Calculated properties

| Compound | Symmetry | Method | Result | experiment |
|---|---|---|---|---|
| BC2N | R3m | DFT (r2SCAN) | density ρ 3.48 g/cm³; formation energy ΔEcp relative to the most competing phases 281 meV per atom; E_coh 6.96 eV atom⁻¹ | - |
| Hf3ZrO | Cm | DFT (r2SCAN) | density ρ 11.49 g/cm³; formation energy ΔEcp relative to the most competing phases 59 meV per atom; E_coh 6.67 eV atom⁻¹; Fermi-level density of states 0.53 per eV per atom | - |
| Mg3Ga2Sb2TeSe2 | Imm2 | r2SCAN+rVV10 | density ρ 4.30 g/cm³; formation energy ΔEcp relative to the most competing phases 98 meV per atom; E_coh 3.28 eV atom⁻¹ | - |
| bismuthinite (Bi2S3) | - | r2SCAN+rVV10 | density ρ 6.81 g/cm³; formation energy ΔEcp relative to the most competing phases -83 meV per atom; E_coh 3.32 eV atom⁻¹ | density = 6.78 g/cm³ (bismuthinite, natural mineral), cohesive energy = 2.89 eV per atom (heats of formation) |
| LiAlC | F-43m | DFT (r2SCAN) | density ρ 2.60 g/cm³; formation energy ΔEcp relative to the most competing phases 30 meV per atom; E_coh 4.46 eV atom⁻¹ | - |
| GeClF | Pnma | DFT (r2SCAN) | density ρ 3.26 g/cm³; formation energy ΔEcp relative to the most competing phases 6 meV per atom | - |
| Sc2CF | P4/mmm | DFT (r2SCAN) | density ρ 4.05 g/cm³; formation energy ΔEcp relative to the most competing phases 234 meV per atom; E_coh 5.79 eV atom⁻¹; Fermi-level density of states 0.37 per eV per atom | - |
| Sr2N | R-3m | optB86b-vdW | density ρ 3.64 g/cm³; formation energy ΔEcp relative to the most competing phases -88 meV per atom; Fermi-level density of states 0.33 per eV per atom | density = 3.547 g/cm³ (X-ray) |
| Rb2TlBaBi4O12 | P4/mmm | r2SCAN+rVV10 | density ρ 8.37 g/cm³; E_coh 3.94 eV atom⁻¹; Fermi-level density of states 0.121 per eV per atom | - |
| TlCuO | P2_1/m | r2SCAN+U | density ρ 8.25 g/cm³; formation energy ΔEcp relative to the most competing phases 19 meV per atom | - |
| NiZnGa4 | P4/mmm | DFT-PBEsol | density ρ 7.21 g/cm³; formation energy ΔEcp relative to the most competing phases 55 meV per atom; Fermi-level density of states 0.36 per eV per atom | - |
| MgTlAs | P4/nmm | r2SCAN+rVV10 | density ρ 6.71 g/cm³; formation energy ΔEcp relative to the most competing phases 41 meV per atom; E_coh 2.81 eV atom⁻¹ | - |
| Nb4V3 | P6/mmm | DFT-PBEsol | density ρ 7.87 g/cm³; formation energy ΔEcp relative to the most competing phases 68 meV per atom; Fermi-level density of states 1.31 per eV per atom | - |
| HfZrAu4 | P4/mmm | DFT (r2SCAN) | density ρ 15.77 g/cm³; formation energy ΔEcp relative to the most competing phases 0 meV per atom; E_coh 4.91 eV atom⁻¹; Fermi-level density of states 0.39 per eV per atom | - |
| TiSe5 | P2_1/m | r2SCAN+D4 | density ρ 4.27 g/cm³; formation energy ΔEcp relative to the most competing phases 29 meV per atom; Fermi-level density of states 0.00 per eV per atom | - |
| V2PdAg2N | P-3m1 | DFT (r2SCAN) | density ρ 9.00 g/cm³; E_coh 4.54 eV atom⁻¹; Fermi-level density of states 0.498 per eV per atom | - |
| ordered InAs0.5P0.5 | Cmmm | r2SCAN+rVV10 | density ρ 4.94 g/cm³; formation energy ΔEcp relative to the most competing phases 81 meV per atom; E_coh 3.25 eV atom⁻¹ | - |
| Ti2BeB3 | Imm2 | DFT (r2SCAN) | density ρ 4.19 g/cm³; formation energy ΔEcp relative to the most competing phases 48 meV per atom; E_coh 6.14 eV atom⁻¹; Fermi-level density of states 0.27 per eV per atom | - |
| KSrIrWO6 | F-43m | r2SCAN+U | density ρ 8.11 g/cm³ | - |
| Mn6Al6Si5 | I4/mmm | r2SCAN+rVV10 | density ρ 5.13 g/cm³; formation energy ΔEcp relative to the most competing phases 45 meV per atom; E_coh 4.26 eV atom⁻¹; Fermi-level density of states 0.12 per eV per atom | - |
| BaOs4Si4 | I4/m | DFT (r2SCAN) | density ρ 10.75 g/cm³; formation energy ΔEcp relative to the most competing phases 16 meV per atom; E_coh 6.36 eV atom⁻¹; Fermi-level density of states 0.43 per eV per atom | - |
| LBO (LiB3O5) | - | DFT (r2SCAN) | density ρ 2.48 g/cm³; formation energy ΔEcp relative to the most competing phases -2 meV per atom; E_coh 6.40 eV atom⁻¹ | density = 2.47 g/cm³ (298 K) |
| BaN2 | C2/c | DFT (r2SCAN) | density ρ 4.93 g/cm³; formation energy ΔEcp relative to the most competing phases -237 meV per atom; E_coh 4.54 eV atom⁻¹; Fermi-level density of states 0.21 per eV per atom | - |
| RaCu2SnTe4 | P3121 | r2SCAN+rVV10 | density ρ 6.25 g/cm³; formation energy ΔEcp relative to the most competing phases 34 meV per atom; E_coh 3.52 eV atom⁻¹ | - |
| SrLu3AlSiO9 | P2_1/c | DFT (r2SCAN) | density ρ 6.79 g/cm³; formation energy ΔEcp relative to the most competing phases 45 meV per atom; E_coh 6.78 eV atom⁻¹ | - |
| RhIrSe3 | R-3 | r2SCAN+rVV10 | density ρ 9.37 g/cm³; E_coh 4.72 eV atom⁻¹ | - |
| ZnBe31O32 | P-43m | DFT (r2SCAN) | density ρ 3.19 g/cm³; formation energy ΔEcp relative to the most competing phases 24 meV per atom; E_coh 6.20 eV atom⁻¹ | - |
| Hf2TiO3 | P-62m | hybrid DFT (HSE06) | density ρ 10.63 g/cm³; formation energy ΔEcp relative to the most competing phases 162 meV per atom | - |
| NaLi2Ga | Fm-3m | DFT (r2SCAN) | density ρ 2.32 g/cm³; formation energy ΔEcp relative to the most competing phases 140 meV per atom; E_coh 1.87 eV atom⁻¹; Fermi-level density of states 0.46 per eV per atom | - |
| CuAl5O8 | F-43m | DFT (r2SCAN) | density ρ 4.22 g/cm³; formation energy ΔEcp relative to the most competing phases 115 meV per atom; E_coh 6.08 eV atom⁻¹ | - |
| Pt2HfS6 | C2/m | r2SCAN+rVV10 | density ρ 6.77 g/cm³; E_coh 5.01 eV atom⁻¹ | - |
| ReB2S4 | P-1 | r2SCAN+rVV10 | density ρ 4.97 g/cm³; formation energy ΔEcp relative to the most competing phases 32 meV per atom; E_coh 5.23 eV atom⁻¹ | - |